- orthorhombic In4NiCa in Cmcm, r2SCAN-relaxed structure, a < c < b: hybrid DFT (HSE06) product ρλ of resistivity and mean free path (constant mean free path, along a) 12.1 ×10⁻¹⁶ Ω m², product ρλ of resistivity and mean free path (constant mean free path, along b) 21.6 ×10⁻¹⁶ Ω m², product ρλ of resistivity and mean free path (constant mean free path, along c) 16.7 ×10⁻¹⁶ Ω m², product ρλ of resistivity and mean free path (constant mean free path, from the conductivity's mean over directions) 15.9 ×10⁻¹⁶ Ω m²
- bare TiN(100) slab, reaction RuO4 → RuO3* + O* at a full inhibitor layer of trimethoxy(propyl)silane (bound by Si(nPr)(OMe)3 → SiC5H13O2* + CH3O*; 1.7 per nm²), less one molecule per cell,, simulation cell cross-section 1.78 nm²: r2SCAN+rVV10 (remark: not checked against measurements; from a constrained structure, not a true saddle; its electronic state is in doubt) transition-state energy (relative to the separated reactants) -8.58 eV, shift of the transition-state energy by the inhibitor (inhibited less uninhibited surface, each at its best site) -1.60 eV
- Si0.5Ge0.5(100), with OH on each dimer's Si and H on its Ge, on alternate sides of the row, reaction Ge-H* + SiMe3(NMe2) → Ge-SiMe3* + HNMe2 (SiMe3(NMe2) = (dimethylamino)trimethylsilane), simulation cell cross-section 1.22 nm²: HSE06-D3(BJ)//r2SCAN+rVV10 (remark: not checked against measurements; one random arrangement of the alloy) reaction energy (from the separated reactants to the adsorbed products) -1.01 eV, reaction energy (from the separated reactants to the separated products) -0.24 eV, desorption energy of the gaseous product 0.77 eV
- gas-phase reaction Pt(MeCp)Me3 → PtMe3 + MeCp: ωB97M-V//PBE0-D3(BJ) (remark: not checked against measurements) bond dissociation enthalpy at 298 K 304.5 kJ/mol, Gibbs energy of reaction at 298 K and 1 bar 239 kJ/mol, Gibbs energy of reaction at 500 K and 1 bar 194 kJ/mol, Gibbs energy of reaction at 700 K and 1 bar 150 kJ/mol
- H2F3⁻-mediated Si–O bond scission in the SiO2 model cluster SiF3-OSiH3 in water, plus 3 explicit H2O, etchant conc. 1 M, proceeding associatively on a path other than the lowest found: ωB97M-V/C-PCM//B3LYP-D4 (remark: this method missed its lab check) Gibbs energy barrier at 25 °C (largest rise from the reactants or any minimum reached first) 34.3 kJ/mol
- fluorine-doped silicate glass (SiOF) with 7 at% F (Si36F8O68 supercell), one Ne atom: r2SCAN on r2SCAN+rVV10 geometries (remark: not checked against measurements; the glass is a bond-switching model; in some cells the top is approximate, as no saddle converged) barrier to permeation (highest point of the easiest path through the glass, relative to the free gas, median over 5 cells) 0.26 eV, barrier to diffusion (highest point of the easiest path through the glass, relative to the lowest site, median over 5 cells) 0.33 eV
- amorphous InGaZnO4, H atom (neighbours Zn at 1.69 Å (which has 4 O), In at 1.85 Å (5 O); nearest O at 2.54 and 2.55 Å) at interstitial H (charge -1; as H on metal; nearest metals Zn at 1.7 Å, In at 1.8 Å, Ga at 2.9 Å, Zn at 3.0 Å and In at 3.2 Å): LAK on r2SCAN geometries (remark: such values missed their lab check, which had only other elements; a learned potential made the glass; usually not the lowest form at this charge; includes a lasting rearrangement of the glass) quadrupole coupling C_Q of ²H 0.077 MHz, field-gradient asymmetry η 0.15
- cubic iridium (Ir) in Fm-3m, randomly located boron interstitial defects (B_i), 5.8 defects per 100 lattice sites, static lattice, directionally averaged: PBEsol + Kubo-Greenwood (remark: not checked against measurements; spin-orbit coupling, which is left out, would probably raise it) residual resistivity 10.6 μΩ cm, residual resistivity per defect concentration 1.8 μΩ cm per % of sites